LiSn2As2 [R-3m, rhombohedral] by B3LYP → mean atomic volume 25.8 Å³ per atom